Simulation summary

hexagonal AlFe6Ge [No. 187]
functional: r2SCAN
lattice constant a: 5.170 Å
lattice constant c: 4.229 Å

CoCu5Al [I4mm]
functional: PBEsol
computed band gap: 0.00 eV